Simulation summary

compound & space group & case & functional & remark & result \\
\hline
adsorbed CH$_{2}$CO on Rh(211) & - & - & optB88-vdW//rev-vdW-DF2 & the same calculation in rev-vdW-DF2 missed its lab check on binding energies & G$_{ads}$ (harmonic), 10 Pa, 200 °C -0.61 eV; G$_{ads}$ (harmonic), 10 Pa, 300 °C -0.33 eV; G$_{ads}$ (harmonic), 10 Pa, 400 °C -0.05 eV \\
amorphous In-Ga oxide (In:Ga = 1:2) & - & O atom (bonded to 1 In and 2 Ga at 1.92 to 2.09 Å), defect-free, quenched sample 1 & HSE06 on r²SCAN geometries & such values missed their lab check; a learned potential made the glass & ¹⁷O quadrupolar coupling constant C_Q 3.89 MHz \\
InGaZnO$_{4}$ in the amorphous phase & - & O atom (bonded to 1 In, 1 Ga and 2 Zn; 2.53 Å from the defect) at interstitial H (charge -1; as H on metal; nearest metals In at 1.8 Å, In at 2.0 Å, Ga at 2.7 Å, Zn at 2.7 Å and Zn at 3.0 Å) & r2SCAN & not checked against measurements; a learned potential made the glass; usually not the lowest form at this charge; includes a lasting rearrangement of the glass; without the cell's charged background, about 0.2 eV higher per unit of positive charge; with the core hole its sign may differ & O 1s XPS binding energy shift (initial-state approximation) referenced to the mean of all O sites in the defect-free film -0.14 eV; O 1s binding energy shift in the initial-state approximation, relative to the same atom without the defect -0.13 eV \\
AlH(CH$_{3}$)F(ads) → AlHF(ads) + CH$_{3}$(ads) on mixed-terminated (Al/Rh) RhAl(110) & - & - & RPBE//rev-vdW-DF2 & this method puts whole depositions too far uphill; a bond is so stretched that an adsorbate may be little more than its pieces & ΔE$_{r}$ (each adsorbed species calculated separately) 0.49 eV \\
amorphous indium gallium zinc oxide (In:Ga:Zn = 10:1:1 in atomic ratio) with interstitial oxygen & - & site that forms a peroxide in charge state 0, with one O bonded to Zn at 2.10 Å and In at 2.28 Å and the other to In at 2.18, 2.19 and 2.37 Å & HISS & a learned potential made the glass; not checked against measurements, and a related check on crystals missed; a single hole may be bound too weakly; one site in one model; includes a lasting rearrangement of the glass & effective Hubbard correlation energy U of the defect -1.01 eV \\
Ru (elemental ruthenium) & P6$_{3}$/mmc & Ge solute atom at an Ru lattice site, coherent TB on (10$\bar{1}$2), & r2SCAN & not checked against measurements; the reference site may not be converged & E$_{seg}$ at the tighter in-plane site of the fault, negative for binding -0.810 eV \\
β-Si3N4(0001) with 6.0 NH2 and 6.0 NH per nm² & - & C atom (bonded to 3 H and In; one of 3 alike) of intact adsorbed InMe3, coverage 0.67 per nm² & r²SCAN ΔSCF on r²SCAN+rVV10 geometries & its lab check passed, but had no case like this & E$_{B}$(C 1s) (adsorbate-free surface E$_{vac}$ = 0, calibrated to one experimental line) 287.17 eV \\
gas-phase dissociative electron attachment e⁻ + Mo(iPrCp)2H → Mo(iPrCp)2 + H⁻ & - & - & r²SCAN-D4//ωB97X-D3(BJ) & not checked against measurements & 0 K thermochemical limit for the reaction 1.96 eV \\
C (carbon) & Fd$\bar{3}$m & tensile loading in the [210] direction, uniaxial stress state & r2SCAN & this method missed its lab check; in r2SCAN an instability sets in before the peak & ideal tensile strength (first maximum of the true stress) 129.6 GPa; ratio of theoretical strength to Young's modulus (σ$_{th}$/E) 0.112 \\
surface-bound SiHF$_{3}$ on (10$\bar{1}$1)-oriented hexagonal MoSi$_{2}$ with silicon termination & - & - & rev-vdW-DF2 & - & longest F-Si bond length in the adsorbate 1.59 Å; Si–H bond distance in the adsorbate 1.47 Å \\
inner-site Ti_S defect in an isolated TiS$_{3}$ monolayer & - & - & rev-vdW-DF2 & a shallow level, mostly set by the cell's size; depends on the cell's size; the same atoms are lower as another defect; such values missed their lab check & charge-state transition level (+/0) referenced to the VBM 0.15 eV; charge-state transition level (+/0) under the CBM 0.15 eV; vacuum-aligned ε(+1/0) -5.43 eV \\
the reaction SiFI* → SiI* + F* on Si-terminated C49-TiSi2(021) (axes a < c < b) & - & - & rev-vdW-DF2 & - & d(F–Si) at the transition state for the bond being cleaved 2.12 Å; TS imaginary mode frequency with a frozen slab (absolute value) 175 cm-1; net QTAIM charge on the adsorbate in the transition state -0.71 e; ZPE(TS) − ZPE(reactant state) -0.03 eV \\